Simulation summary

r²SCAN+SOC gives a neutral H interstitial in YbCu4Cd (F-43m) (24-atom simulation cell) (remark: doubtful: the average over energy may be far from the value at the Fermi level itself, and can even change the other way) a density of states within about 0.4 eV of the Fermi level of 1.671 states/eV per atom.
DFT-HSE06 predicts that the (110) surface of Mo2RuCu (P4mm) (9.0 Å film) has a density of states within about 0.2 eV of the Fermi level of 0.659 states/eV per atom.
DFT-r2SCAN gives Al-site In (next to 3 P and 1 Si) in AlSiP (P3m1) (1 of 18 replaced) a substitution energy of 0.69 eV.
DFT-HSE06 gives CsKPdH6 (F-43m) an energy of formation of -0.26 eV per atom.
DFT-r2SCAN gives the (11-20) surface of Co3NiAl3 (R3m) (6.6 Å film) (remark: doubtful) a work function of 4.28 eV.
PET-OMAD-S (machine-learned potential) gives Hf substituting for Ir in Nb3Ir (Pm-3n) (1 in 8) a substitution energy of 2.16 eV.
PET-OMAD-S (machine-learned potential) gives Nb5In2 (C2/m) an energy of formation of 0.01 eV per atom.
MACE-MPA-0 (machine-learned potential) predicts that Pt8Cu3Ag (P-4m2) has a highest zone-centre vibration of the computed cell of 270.8 cm⁻¹.
HSE12s predicts that Ru2NiCu (P4/mmm) has a density of states within about 0.4 eV of the Fermi level of 0.757 states/eV per atom.
DFT-PBEsol gives a neutral O-site vacancy (3-fold site) in Sc3AlO6 (C2/m) (40-atom supercell, elemental reference states) a defect formation energy of 6.30 eV.
r²SCAN+SOC predicts that Hf4Ta4Ga3Si (P2) (remark: doubtful: it includes the strain energy of another functional's geometry) has an energy of formation of -0.48 eV per atom.
DFT-HSE06 gives the (100) surface plane of zircon-type lutetium orthovanadate (I41/amd) (film 7.0 angstroms in thickness) a mean distance to the nearest neighbour of 1.772 Å, a distance between the film's outermost nuclei of 6.033 Å and a shortest distance between two atoms of 1.636 Å.
rSCAN predicts that Ca2Ga4SnGe (Cmmm) has a density of states within about 0.4 eV of the Fermi level of 0.411 states/eV per atom.
DFT-PBEsol gives the (100) surface plane of CaIrB (C2/m) (film 10.4 angstroms in thickness) a density of states within about 0.2 eV of the Fermi level of 0.329 states/eV per atom.
rVV10 predicts that a nanosheet of HfTe (P4/nmm) (layer count 1) has a density of states within about 0.2 eV of the Fermi level of 0.885 states/eV per atom.
DFT-r2SCAN predicts that K substituting for Sr in Sr2Pd6Ge3 (P31m) (1 in 6) has a substitution energy of 2.11 eV.